DFT (r2SCAN) run on MnAl₂As₃ (No. 160) finished: ρ_calc = 4.26 g/cm³, decomposition energy (negative if stable) = 155 meV atom⁻¹, E_coh per atom = 3.58 eV atom⁻¹, electronic DOS g(E_F) = 0.18 per eV per atom
a learned potential, on slabs that it relaxed and DFT didn't run on Ag2ZnSnTe4 (I-42m), face: (0 0 1) finished: average surface energy of the equilibrium crystal shape from slabs relaxed with a machine-learned potential rather than DFT = 0.42 J m-2, Wulff area fraction of the main facet family from slabs relaxed with a machine-learning potential but not with DFT = 26 %, equilibrium crystal shape (ECS) flatness (slabs relaxed by ML potential, not DFT) = 1.22, elongation of the Wulff construction from slabs optimized with a machine learning interatomic potential but not with DFT = 1, sphericity of the equilibrium crystal shape from slabs relaxed with a machine-learning potential rather than DFT = 0.95, Wulff area fraction of {001} from slabs relaxed with a machine-learned potential and not with DFT = 22 %
DFT (r2SCAN) run on Ta₂WB₂C₂ (No. 194) finished: volume per atom = 10.7 Å^3/atom
r2SCANh run on CaY8Mn7O24 (P-1) finished: E_form = -3.07 eV atom⁻¹
r2SCAN+D4 run on lutetium tritelluride (No. 2) finished: ρ_calc = 6.84 g/cm³, electronic DOS g(E_F) = 0.188 per eV per atom
DFT (r2SCAN) run on Co21Ge2B6 (Fm-3m), (110) surface finished: surface energy γ = 2.47 J m-2
r2SCAN+U run on YFeGe₂O₇ (No. 14) finished: B_0 = 133 GPa
DFT (r2SCAN) run on MnV2Te3 (P63/mcm) finished: maximum local magnetic moment = 4.38 μB, μ_0M_s = 0.00 T, magnetic energy difference ΔE = E_other − E_FM (lowest-energy other order) = -117 meV per magnetic atom
r2SCAN+rVV10 run on Rb16K15InO8Cl16 (Cm) finished: ρ_calc = 2.74 g/cm³, decomposition energy (negative if stable) = 47 meV atom⁻¹, E_coh per atom = 3.10 eV atom⁻¹
DFT (r2SCAN) run on ZrNbGa4 (C2/m) finished: total magnetic moment per atom = 0.00 Bohr magnetons per atom
DFT (r2SCAN) run on ZrSi2O6 (C2/c) finished: E_form = -3.23 eV atom⁻¹
r2SCAN (on a learned potential's structures, which DFT didn't relax again where its forces were small, with any size correction from that potential's own relaxations) run on γ-magnesium orthogermanate, ion: Li, by: interstitial, directions: 1 finished: lithium interstitial migration energy along the most favorable pathway = 0.29 eV
DFT (r2SCAN) run on HfMn₂N (No. 129) finished: ρ_calc = 9.73 g/cm³, decomposition energy (negative if stable) = 50 meV atom⁻¹, E_coh per atom = 5.34 eV atom⁻¹, electronic DOS g(E_F) = 0.49 per eV per atom
hybrid DFT (HSE06) run on LiBa₃BiTe₂ (No. 64) finished: calculated minimum direct energy gap = 0.82 eV, calculated energy gap including spin-orbit interaction = 0.32 eV
DFT (r2SCAN) run on Ti₃GaN(011) surface (No. 63) finished: electron work function = 3.82 eV
DFT (r2SCAN) run on CuZnPS₄(100) surface (No. 82) finished: IP = 5.97 eV
the study of adsorption in BEEF-vdW (on RPBE's structures) run on ScAu₂Ga(130) surface (No. 63), slab: large finished: BEEF-vdW ensemble uncertainty in the H adsorption energy = 0.05 eV, BEEF-vdW ensemble uncertainty in the S adsorption energy = 0.14 eV, BEEF-vdW error estimate for the adsorption energy of hydrogen relative to that of sulfur = 0.14 eV
DFT (r2SCAN) run on Ni₈PtBe₃Si₄ (No. 221) finished: E_form = -0.44 eV atom⁻¹
DFT (r2SCAN) run on MgCdS2 (R32) finished: calculated E_gap = 2.54 eV
hybrid DFT (HSE06) run on Sr₃IrO₆ (No. 148) finished: calculated minimum direct energy gap = 2.24 eV
DFT (r2SCAN) run on Ca₃GaAs₃ (No. 62) finished: ρ_calc = 4.01 g/cm³, decomposition energy (negative if stable) = -22 meV atom⁻¹, E_coh per atom = 3.73 eV atom⁻¹ [measured: density = 4.02 g/cm³ (orthorhombic, calculated from X-ray cell)]
B3LYP run on Ca₁₅Sn₁₇O₄₈ (No. 146) finished: E_form = -2.31 eV atom⁻¹
r2SCAN+U run on PbCu₂O₄ (No. 128) finished: volume per atom = 14.1 Å^3/atom
DFT (r2SCAN) run on KZr₂O₂N(0001) surface (No. 186) (remark: may be polar) finished: surface energy γ = 0.53 J m-2
DFT (r2SCAN) run on Zr₃TaBN₃ (No. 63) finished: volume per atom = 11.9 Å^3/atom
DFT (r2SCAN) run on PtAlSi (F-43m), (110) surface finished: electron work function = 4.81 eV
DFT (r2SCAN) run on B₂CS(101) surface (No. 122) (remark: may be polar) finished: surface energy γ = 1.92 J m-2
DFT (r2SCAN) run on Co₃BeGe₂ (No. 38) finished: volume per atom = 12.9 Å^3/atom
r2SCAN+rVV10 run on Gd₂IrTe (No. 11) finished: modulus of rigidity = 34 GPa, Young's modulus (Y) = 89 GPa
hybrid DFT (HSE06) run on Ba₃Sr₂Sn₄O₁₃ (No. 63) finished: calculated minimum direct energy gap = 3.09 eV, calculated energy gap including spin-orbit interaction = 3.05 eV
hybrid DFT (HSE06) run on Mg₆MnO₈ (No. 63) finished: calculated minimum direct energy gap = 4.42 eV, ρ_calc = 3.77 g/cm³, decomposition energy (negative if stable) = 24 meV atom⁻¹
DFT (r2SCAN) run on ScCo2Si (Cmcm) finished: volume per atom = 13.6 Å^3/atom